DFT results

When a surface Cu atom (bonded to 9 Cu, and to Co of the adsorbate; level with the adsorbate-free surface's top heavy atom; one of 3 alike) beside the adsorbed product of the step Co(C5H5)(CO)* → Co(C5H5)* + CO* (earlier: CoCp(CO)2 dissociates at its bond to CO) on clean (111) surface of copper (surface coverage 1.14 nm⁻²) is calculated with PBEsol ΔSCF on r2SCAN+rVV10 geometries (remark: its lab check passed, but had no case like this; may be in another magnetic state; the product may have lower forms), the E<sub>B</sub>(Cu 2p3/2) (E<sub>F</sub> = 0, calibrated to one experimental line) is 932.61 eV and the Cu 2p3/2 relative binding energy (substrate line set to zero) is -0.20 eV.
When an Au-on-In substitution (AuIn) in bixbyite indium oxide (Ia-3) (indium site having 6 oxygen neighbours, mean distance 2.19 Å, excess of spin-up over spin-down worth 1 μB at charge +1 and 0 μB at charge 0, charge +1 relaxed to a metastable form) is calculated with HISS (remark: one charge is never the lowest (negative U); such values missed their lab check), the PL FWHM (0 K, electron capture, initial charge +1) is 0.54 eV.
We ran RPBE//rev-vdW-DF2 on the reaction Ru(MeCp)2* → Ru(MeCp)* + (MeCp)* on Ru(0001) precovered with 7.5 NH per nm² (in-plane cell area 1.59 nm²) (remark: the layer has a lower arrangement that the search missed; the clean surface was searched harder than the layer; DFT didn't follow the whole path; it binds differently on the clean surface; the clean surface's value is doubtful) and found that its change in apparent activation energy relative to the clean surface, both measured from the gas phase is 1.46 eV.
When a defect pair of an Ag-on-Zn substitution and a N-on-O substitution (AgZn–NO) in B4 zinc oxide (charge 0, spin 1, about C1 symmetry, nucleus: Zn with 3 O at 1.95 to 1.98 Å and 1 N at 1.98 Å, 1.98 Å from the atom with the most spin) is calculated with DD-PBE0 on HSE06 geometries (remark: the ground state is unsure; the sign means little, as η is near 1), the zinc-67 nuclear quadrupole coupling constant (NQCC) is 5.35 MHz.
When a defect pair of a C-on-Al substitution and a Mg-on-Al substitution (CAl–MgAl) in α-alumina (R-3c) (charge +1, spin 1/2, about C1 symmetry, nucleus: Al with 6 O at 1.82 to 1.99 Å, 1.82 Å from the atom with the most spin) is calculated with PBEsol on HSE06 geometries, the quadrupole coupling constant C<sub>Q</sub>(²⁷Al) is -4.60 MHz and the integrated spin magnetization in the atom's Voronoi volume is -0.004 electrons.
When the product complex of the gas-phase ligand exchange Ir(CH2CHCH2)(CO)3 + SiH3N(CH3)2 → Ir(N(CH3)2)(CO)3 + SiH3CH2CHCH2 (singlet) is calculated with PW6B95-D3(BJ)//ωB97X-D3(BJ) (remark: not checked against measurements), the ΔH(298 K) relative to separated reactants is 60.0 kJ/mol.
When Bi diffusing by the vacancy mechanism in divanadium nitride (P-31m) (at a V lattice site with a paired V vacancy, rich limits bounded by the pure elements or by spontaneously forming vacancies, no competing compounds included) is calculated with RPBE on r2SCAN geometries (remark: the same calculation in r2SCAN missed its lab check; diffusion in real samples may be far faster), the activation energy of diffusion with equilibrium vacancies, V-rich is 3.20 eV and the activation energy of diffusion with equilibrium vacancies, N-rich is 1.93 eV.
We ran HSE06//r2SCAN+rVV10 on the removal of one surface atom as GeBr(g) on partially Br-substituted Ge(100)-(2×1):H (one H per dimer atom, 4.7 H nm⁻² exchanged for Br) (surface area of 1.28 nm² per cell) (remark: not checked against measurements; an upper bound) and found that its E<sub>removal</sub> (easiest site found, any ligands from the surface) is 4.48 eV.
We ran HSE06 on r2SCAN geometries on a Zn atom (bonded to 4 O; 2.58 Å from the defect) at interstitial H (charge +1; as a hydroxyl; nearest metals Zn at 2.4 Å, Zn at 2.5 Å, Zn at 2.6 Å, Zn at 2.6 Å and Ga at 2.8 Å) in amorphous ternary oxide containing gallium and zinc in a mole ratio of 1 to 5 (remark: such values missed their lab check; a learned potential made the glass) and found that its ⁶⁷Zn NQCC (C_Q) is -17.9 MHz.
We ran r2SCAN+rVV10 on the removal of one surface atom as SiBr(g) on H-terminated 4H-SiC(0001) (one H per top Si) with 6.1 H per nm² replaced by Br (surface area of 0.98 nm² per cell) (remark: not checked against measurements; an upper bound; on the hexagonally stacked one of this polytype's two terraces) and found that its E<sub>removal</sub> (easiest site found, any ligands from the surface) is 8.88 eV.
When the recoil ejection of Zn from the surface of bare a-InGaZnO<sub>4</sub> (T = 0 K, cell area A = 1.16 nm², outward recoil ⊥ surface, Zn bound to 3 substrate O atoms, height −1.55 Å relative to the topmost atom) is calculated with r2SCAN+rVV10 on r2SCAN geometries (remark: not checked against measurements; a learned potential made the glass), the unrelaxed binding energy of Zn (cost of removal as a neutral atom, all atoms fixed) is 7.17 eV.
We ran HSE06 on r2SCAN geometries on O-substituted GaP (F-43m, P-site dopant fraction 6.25%, dopant concentration 1.5×10²¹ cm⁻³) (neutral dopants on a regular lattice, r2SCAN cell of the dopant-free crystal, SOC off) (remark: not checked against measurements) and found that its impurity scattering potential for electrons (rms matrix element times cell volume) at q = 1.15 Å⁻¹ and 0.03 eV from the conduction band edge is 62 eV Å³.
We ran GGA-PBEsol on the band of the symmetric C-H stretch of CH3 bonded to C (one mode per cell) at the reacting site after the step N-H* + Ru(EtCp)(dmpd) → N-Ru(EtCp)* + Hdmpd (dmpd = 2,4-dimethylpentadienyl) on β-Si<sub>3</sub>N<sub>4</sub>(0001) surface terminated with 6.0 NH<sub>2</sub> and 6.0 NH per nm² (in-plane cell area of 1.5 nm²) (remark: not checked against measurements; the product may have lower forms; rough, from few k-points) and found that its IR intensity per cell summed over both in-plane directions is 30 km/mol.
We ran r2SCAN meta-GGA on Li on Al's site in MgAl2O4 spinel (Fd-3m) and found that its unpaired-spin count for q = -1 is 1 and its unpaired-spin count for q = -2 is 0.0.
We ran r2SCAN molecular dynamics on the fluorine recoil atom in aluminum fluoride (α-AlF<sub>3</sub> lattice, atom bound to 2 Al, 176-atom simulation cell, 0 K, knock-on along [-0.58 -0.37 0.94 1], 82° from the nearest bond direction, trajectory line passing 0.9 Å from the F atom 2.8 Å in front, single simulation with 18.8 eV given to the recoil) and found that its instantaneous KE of the primary recoil (t = 3.26 fs) is 18.18 eV, its instantaneous KE of the primary recoil (t = 4.07 fs) is 17.82 eV, its instantaneous KE of the primary recoil (t = 6.54 fs) is 16.25 eV, its instantaneous KE of the primary recoil (t = 9.08 fs) is 13.81 eV, its instantaneous KE of the primary recoil (t = 13.71 fs) is 7.61 eV and its instantaneous KE of the primary recoil (t = 21.17 fs) is 3.64 eV.
When wurtzite-structure AlN with 8.33% of its cation sites occupied by Fe (no applied stress, one SQS realization with cell contents Al<sub>44</sub>Fe<sub>4</sub>N<sub>48</sub>, uniformly poled (one domain)) is calculated with DFT-LDA (remark: the same calculation in r2SCAN+rVV10 missed its lab check; the gap is narrow, which makes responses unsure), the piezoelectric coefficient d<sub>33</sub> is 6.1 pm/V, the piezoelectric coefficient d<sub>31</sub> is -2.6 pm/V, the piezoelectric coefficient d<sub>15</sub> is -3.0 pm/V and the d<sub>33</sub>,f of a substrate-clamped film along the c axis is 4.41 pm/V.
When interstitial vanadium diffusion in Ti<sub>2</sub>AlN (P6<sub>3</sub>/mmc) is calculated with r2SCAN meta-GGA, the local magnetic moment on V in the most stable configuration is 1.80 μB, the ground-state relaxation volume is 12.8 Å3, the shortest V-Al distance in the lowest-energy state is 2.31 Å and the shortest V-Ti distance in the lowest-energy state is 2.54 Å.
We ran r2SCAN+rVV10 on polar orthorhombic (Pca21) HfO2 with Y on 3.12% of the cation sites and H on 1.56% of the anion sites (stress-free, one quasi-random Hf31YO63H cell, single domain, axis 1 the long one and 3 along the polarization as counted from fluorite) (remark: not checked against measurements) and found that its stiffness coefficient C44 is 97 GPa, its stiffness coefficient C55 is 96 GPa and its stiffness coefficient C66 is 137 GPa.
We ran r2SCAN meta-GGA on Ti interface diffusion at the Cu(111) ∥ TaN(0001) CSL interface (WC-type TaN, N termination) (4:3 coincidence cell, rotation angle 30°, TaN strained by -0.6% and -0.6%) (remark: this method missed its lab check; an idealized interface) and found that its ΔE<sub>sub</sub> of Ti relative to the most stable Ti state there is 0.00 eV and its energy of the Ti_Cu–V_Cu pair relative to the most stable Ti state there is 0.11 eV.
We ran r2SCAN+rVV10//rev-vdW-DF2 on Al(N(CH<sub>3</sub>)<sub>2</sub>)3* → Al(N(CH<sub>3</sub>)<sub>2</sub>)2* + N(CH<sub>3</sub>)<sub>2</sub>* on Al-terminated Ni<sub>2</sub>Al<sub>3</sub>(10-11) (remark: the same calculation in rev-vdW-DF2 missed its lab check) and found that its energy barrier for the surface reaction from the adsorbed initial state is 0.87 eV and its E<sub>a</sub>,app (from the gas-phase reactant) is -2.46 eV.
We ran HISS + transition-state theory with r2SCAN prefactors on O-site vacancy in 1:2 In:Ga amorphous oxide (cation atomic ratio) (180-atom cell, configuration 7) (remark: a learned potential made the glass; not checked against measurements) and found that its log10 of the diffusion pre-exponential factor D<sub>0</sub> in cm²/s, charge state +2, 100 to 400 °C is 0.0.
We ran rev-vdW-DF2 on the band of the antisymmetric Mo-B stretch of B bonded to four Mo (mixed with the antisymmetric stretch of H bonded to B and Mo; one mode per cell) at the reacting site after the step BH3 → BH2* + H* on clean (110) surface of molybdenum (in-plane cell area of 1.1 nm²) (remark: the product may have lower forms) and found that its mean bond distance of the stretching bonds is 2.156 Å.
We ran harmonic transition-state theory on rev-vdW-DF2 on Ir(cyclo[CH<sub>2</sub>CHCHCHCHCH])(EtCp)* → Ir(EtCp)* + cyclo[CH<sub>2</sub>CHCHCHCHCH]* on Ir(100) (remark: this method missed its lab check on barriers) and found that its 300 °C reverse rate constant per site at unit coverages, log10(k/s⁻¹) is -4.5.
We ran r2SCAN+rVV10 on rev-vdW-DF2 geometries on an ordered monolayer of the phosphonic acid C12H24F3O3P (R-PO(OH)2 → RPO3H* + H*, R = 12,12,12-trifluorododecyl, H* on a surface anion) on bare AlN(10-10) (2.59 molecules per nm², 2 per cell) (remark: not checked against measurements; protons moved, so the layer isn't quite the equation's product) and found that its ΔE<sub>rxn</sub> per molecule (vs uncoated surface + gas, negative if favourable) is -7.66 eV.